Simulation summary

RPBE//rev-vdW-DF2 run on PF3 on the Si-terminated IrSi(011) surface (axes b < a < c) with a precoverage of 16.5 Si per nm², 1.57 nm² cell (remark: the same calculation in rev-vdW-DF2 missed its lab check on clean surfaces; it binds differently on the clean surface) finished: weakening of adsorption relative to the clean surface (positive if weaker) = 0.88 eV
TASK run on O_i near the a-HfO2/a-Al2O3 interface, 3.2 Å into the amorphous HfO2 from interface 2, bonded to 1 Al + 1 Hf + 1 O at charge +2, bonded to 1 Al + 2 Hf at charge -2 (remark: one site in one model; shallow levels aren't counted; its depth differs with its charge) finished: stable charge state at the VBM of amorphous HfO2 = 1 e, stable charge state at the CBM of amorphous HfO2 = -2 e
G0W0@ωB97X-D3(BJ)//ωB97X-D3(BJ) run on gaseous GeHI2, name: diiodogermyl radical (remark: not checked against measurements) finished: binding energy of occupied level 13, counted from the highest, with levels of like energy grouped = 21.9 eV
ωB97M-V/SMD//B3LYP-D4 with no outer waters run on [Zr(C6H5O7)(H2O)5]+ (solvent: water), square antiprismatic, singlet, ligand bound by 1 alcohol O and 2 carboxyl O, protonated at carboxyl O; ligand, in any protonation state: citrate finished: highest occupied MO energy = -9.853 eV, LUMO eigenvalue (state may have diffuse character) = 0.464 eV, solvation energy from a continuum solvent model = -524.5 kJ/mol, electric dipole moment with respect to the center of mass = 28.20 D
r2SCAN+rVV10//rev-vdW-DF2 run on cyclo[CCH2CH2CHCHCH2CH2CH] adsorbed on Rh(211) precovered with 15.0 O per nm², 1.07 nm² cell (remark: the same calculation in rev-vdW-DF2 missed its lab check on clean surfaces; the surface itself rearranges; the search may have missed a lower arrangement of the layer; the slab's lower magnetic state isn't used) finished: formation energy referenced to gas-phase CH4 and H2 = 8.67 eV, weakening of adsorption relative to the clean surface (positive if weaker) = 2.26 eV
optB88-vdW//rev-vdW-DF2 run on surface reaction Hf(NH2)F(ads) + H(ads) → Hf(NH2)(ads) + HF(ads) on Hf/N-terminated HfN(100) (remark: the same calculation in rev-vdW-DF2 missed its lab check; freeing the products takes more than this barrier; the path's real top is probably higher; only an estimate, as no saddle converged; a reactant or product has no intact minimum) finished: activation barrier with respect to the separately adsorbed reactants = 3.19 eV
hybrid DFT (HSE06) run on CuAu-I ordered InGaAs2 [P-4m2], gallium-site silver, net spin 0 μB at charge 0 and 1 μB at charge -1 (remark: the spin is unsure) finished: offset ΔQ of the potential energy curve minima for charge states 0 and -1 = 1.48 amu^½ Å, largest atom displacement on changing charge state, 0/-1 = 0.04 Å
HSE06 on r2SCAN geometries run on amorphous InZnO_x (In/Zn = 1/3), In atom (bonded to 4 O and 1 H; to 5 O without the defect; 2.02 Å from the defect) at an O vacancy holding one H (charge +1; as H on metal; the missing O was bonded to 1 In and 3 Zn; nearest metals Zn at 1.8 Å, In at 2.1 Å, Zn at 2.5 Å, Zn at 2.6 Å and Zn at 2.9 Å) (remark: such values missed their lab check, which had only other elements; a learned potential made the glass; the sign means little, as η is near 1) finished: C_Q(¹¹⁵In) = -192 MHz
RPBE on rescaled r2SCAN geometries run on ZrB2 [P6/mmm], Cl trapped at a vacancy of B (remark: not checked against measurements) finished: log₁₀ cv for 50% Cl trapping at 100 °C (cv in vacancies per host atom) = -84.4, log₁₀ cv for 50% Cl trapping at 400 °C (cv in vacancies per host atom) = -47.1, log₁₀ cv for 50% Cl trapping at 800 °C (cv in vacancies per host atom) = -29.9
LAK ΔSCF on r2SCAN geometries run on amorphous GaZnO_x (Ga/Zn = 1/1), hydroxyl's O at interstitial H (charge -1; with two electrons trapped on metals) (remark: a learned potential made the glass; without the cell's charged background, about 0.2 eV higher per unit of positive charge; some sites may ionize in a larger cell; most sites include a lasting rearrangement of the glass) finished: O 1s ⟨ΔEb⟩ over 33 sites (zero at the mean O binding energy of the film without defects) = 0.92 eV, O 1s BE shift vs. the defect-free film's O mean (lowest of 33 sites) = 0.09 eV, Eb(O 1s, highest of 33 sites) − Eb(O 1s, defect-free film mean) = 1.75 eV, O 1s core-level shift (CLS) from the mean O 1s binding energy of the defect-free film, averaged over the 12 sites with 1 Ga and 1 Zn nearest neighbours = 1.00 eV, O 1s core-level shift (CLS) from the mean O 1s binding energy of the defect-free film, averaged over the 8 sites with 1 Ga and 2 Zn nearest neighbours = 1.09 eV, average O 1s chemical shift for oxygen bonded to 2 Zn (6 sites, relative to the mean oxygen binding energy in the defect-free film) = 0.69 eV
PBEsol on HSE06 geometries run on Si2N2O [Cmc21], Ni on Si's site, charge -2, spin 1, about C1 symmetry, nucleus: Ni with 1 O at 1.88 Å and 3 N at 1.93 to 1.96 Å, part of the defect and with the most spin (remark: transition-metal guests' couplings missed their lab check; much of the isotropic part may be the PAW potential's error; the orbital term is left out, and may be large) finished: Fermi contact term for ⁶¹Ni = 33.0 MHz
r2SCAN with half a core hole run on In-Ga-Zn oxide (amorphous, 1:4:1 metal atomic ratio), mean spectrum of 8 random O atoms, defect-free, quenched sample 2, 1 eV broadening, energy scale calibrated to ZnO's measured peak (remark: not checked against measurements; a learned potential made the glass) finished: maximum cross-section σ_max of the 1st of 2 O K-edge absorption peaks = 1.12 Mb, O K-edge XANES peak height (absolute cross section, 2nd of 2 peaks) = 0.88 Mb